Calculated properties

ordered SrMgSi0.5Ge0.5 (P4mm, no. 99), neutral V_Sr center (next to 4 Ge, 4 Mg and 1 Si), 24-atom supercell
functional: HSE06
DOS within ~0.4 eV of EF: 0.306 states/eV per atom

Au3Cu2Zn3(10-10) surface (P-62m, no. 189), film 18.1 angstroms in thickness
functional: HSE06
calculated VBM–CBM gap: 0.0 eV

SrMgAu2Zn2 (P-3m1, no. 164)
functional: PBEsol
remark: without LO-TO splitting
top zone-centre optical mode: 221 cm^-1

Ga2Te5, sheet
functional: HISS
calculated largest energy gap near the Fermi level: 1.601 eV
calculated HOMO-LUMO gap: 1.601 eV

SrNiGe3(100) surface (I4mm, no. 107), film 6.5 angstroms in thickness
functional: PBEsol
electron work function: 3.9 eV

CuZnTe2(11-20) surface (P3m1, no. 156), film 6.2 angstroms in thickness
functional: PBEsol+D3(BJ)
electron work function: 5.3 eV

BaHfAs2 (R-3m, no. 166)
functional: PET-OMat-S (machine-learned potential)
remark: without LO-TO splitting
top zone-centre optical mode: 190 cm^-1

Mg3Y3PtSi2 (P-62m, no. 189), neutral Si_i center, relative to the pure elements, supercell of 27 atoms
functional: HSE06
remark: doubtful: it includes the strain energy of another functional's geometry
E_form: 2.3 eV

Sr3Rh2Zn (R-3c, no. 167), Ba_Sr center, 1 of 12 replaced
functional: PET-OMat-S (machine-learned potential)
energy of substitution: 0.1 eV

TiVFeCo (F-43m, no. 216)
functional: r2SCAN
DOS within ~0.2 eV of EF: 0.758 states/eV per atom
mean magnitude of the group velocity on the Fermi surface: 2.725 10⁵ m/s
spin polarisation in the vicinity of the Fermi level: 62.42 %
highest spin magnetic moment among all atomic sites: 1.613 μB

Mg2Cd3S3Se2 (R3m)
functional: PBEsol
remark: without LO-TO splitting
top zone-centre optical mode: 354 cm^-1

In7GaS8 (Pm)
functional: r2SCAN
lattice parameter b: 7.840 Å
unit cell dimension c: 10.51 Å
β (conventional cell): 90.33 deg

CaMgPt2Al2 (P-3m1)
functional: WC
remark: doubtful
DOS within ~0.4 eV of EF: 0.380 states/eV per atom

Y4Sb3Bi (Pm-3m, no. 221)
functional: r2SCAN
cell parameter a: 6.239 Å
ρ: 6.360 g/cc
mean nearest-neighbour (NN) spacing: 3.119 Å
avg. distance from Sb to its 6 NNs: 3.119 Å

KTlCl2 (Fm-3m, no. 225)
functional: PET-OMat-S (machine-learned potential)
shear modulus (VRH average): 8.07 GPa
Young's modulus (Voigt–Reuss–Hill average): 21.42 GPa
elastic constant C11: 44.28 GPa
elastic constant C12: 8.92 GPa
elastic constant C44: 4.47 GPa
Poisson's ratio (Voigt–Reuss–Hill average): 0.328

Cd2HgSe2Te (Cm, no. 8), neutral Te_Se center (next to 3 Cd and 1 Hg), 36-atom supercell
functional: PBEsol
calculated HOMO-LUMO gap: 0.000 eV

KPF6 (R-3), (11-20) surface, 14.6 Å film
functional: r2SCAN
E_surf: 0.1 J/m2

MgTiN2 (Pnma, no. 62)
functional: PBEsol
formation energy: -1.4 eV per atom

Ti9GeTe17 (R3m, no. 160)
functional: optB88-vdW
DOS within ~0.4 eV of EF: 0.510 states/eV per atom

BaIrGe (P213, no. 198), Cs_Ba center, 1 of 8 replaced
functional: HSE06
DOS within ~0.4 eV of EF: 0.480 states/eV per atom

Mg3PtPd2(110) surface (P4/mmm, no. 123), film 12.7 angstroms in thickness
functional: r2SCAN
DOS within ~0.2 eV of EF: 0.397 states/eV per atom

LiNbO2(11-20) surface (R3m, no. 160), film 10.1 angstroms in thickness
functional: r2SCAN
ionization potential (IP): 3.1 eV

TiPd2(001) surface (I4/mmm, no. 139), film 17.2 angstroms in thickness
functional: r2SCAN
mean nearest-neighbour (NN) spacing: 2.665 Å
distance between the top and bottom atomic planes of the slab: 15.74 Å
minimum interatomic distance: 2.645 Å

TiMo3Se7Te (P1, no. 1), neutral O_i center, relative to the pure elements, supercell of 24 atoms
functional: r2SCAN
remark: doubtful: it includes the strain energy of another functional's geometry
E_form: -1.3 eV

InGaAlN3 (P3m1), neutral Al vacancy, 24-atom cell, from the pure elements
functional: PBEsol
remark: doubtful: the cell isn't fully relaxed
E_form: 8.5 eV

CuAl2-type Ta2Ni (I4/mcm, no. 140), Li_Ni center, x_Li = 25%
functional: r2SCAN
DOS within ~0.4 eV of EF: 0.915 states/eV per atom

SrCa4Au2, (001) film, about 8 Å thick, orientation given in the ordered crystal's axes, with yttrium in place of the outermost calcium
functional: r2SCAN
electron work function: 2.6 eV

CaMgLa4Se6 (P2/m, no. 10)
functional: r2SCAN
formation energy: -2.1 eV per atom

MnFeSi4 (P4/mmm), Ge substituting for Si (next to 4 Mn and 1 Si), 1 in 36
functional: HSE06
remark: doubtful: it includes the strain energy of another functional's geometry
energy of substitution: 0.3 eV

CdAlAsSe(11-20) surface (R3m, no. 160), film 4.1 angstroms in thickness
functional: PET-OMAD-S (machine-learned potential)
E_surf: 0.5 J/m2

MgSiPAs (I212121, no. 24), Sb_As center, 1 of 10 replaced
functional: r2SCAN
energy of substitution: 0.9 eV

BaAgSi(11-20) surface (P63/mmc, no. 194), film 6.6 angstroms in thickness
functional: MS0
electron work function: 2.9 eV